Within ωB97X-D3(BJ), Hf(N(CH₃)₂)4 + Si₂H₆ → HfH(N(CH₃)₂)3 + CH₃N(CH₃)SiH₂SiH₃ (gas phase) is found to have a reaction entropy ΔS_r (298 K, 1 bar) of 15.8 J/(mol K) and a ZPE contribution to the enthalpy of reaction of 2.8 kJ/mol.

the gas-phase reaction Ti(NH2)(OMe)3 → Ti(OMe)3 + NH2 was studied in PBE0-D3(BJ) (remark: not checked against measurements), where its ΔrS(298 K, 1 bar) equals 170 J/(mol K).

the gas-phase silylation HfF4 + Si2Cl6 → Hf(SiCl3)F3 + SiCl3F was studied in ωB97X-D3(BJ) (remark: an atom bridges the metal and another atom in the product), where its reaction entropy ΔS_r (298 K, 1 bar) equals 25.2 J/(mol K) and its ZPE contribution to the enthalpy of reaction equals 0.9 kJ/mol.

the gas-phase oxidative addition Ir(MeCp) + GeH4 → IrH(GeH3)(MeCp) was studied in ωB97X-D3(BJ), where its reaction entropy ΔS_r (298 K, 1 bar) equals -155.3 J/(mol K) and its ZPE contribution to the enthalpy of reaction equals 8.3 kJ/mol.

Within ωB97X-D3(BJ), the protonolysis reaction GaH₂(CH₃)(g) + H₂(g) → GaH₃(g) + CH₄(g) is found to have a reaction entropy ΔS_r (298 K, 1 bar) of -6.0 J/(mol K) and a ZPE contribution to the enthalpy of reaction of 13.3 kJ/mol.

Within ωB97X-D3(BJ), the gas-phase protolysis WHBr4 + H2 → WH2Br3 + HBr is found to have a reaction entropy ΔS_r (298 K, 1 bar) of 42.4 J/(mol K) and a ZPE contribution to the enthalpy of reaction of 4.6 kJ/mol.

the formation of [RhH(acac)F] from [Rh(acac)] and HF by gas-phase oxidative addition (acac: acetylacetonate) was studied in ωB97X-D3(BJ) (remark: a ground state's spin is unsure), where its reaction entropy ΔS_r (298 K, 1 bar) equals -149.6 J/(mol K) and its ZPE contribution to the enthalpy of reaction equals 6.1 kJ/mol.

the gas-phase protolysis Sn(CH3O)3(CH3) + CH3OH → Sn(CH3O)4 + CH4 was studied in ωB97X-D3(BJ), where its reaction entropy ΔS_r (298 K, 1 bar) equals -18.1 J/(mol K) and its ZPE contribution to the enthalpy of reaction equals -3.9 kJ/mol.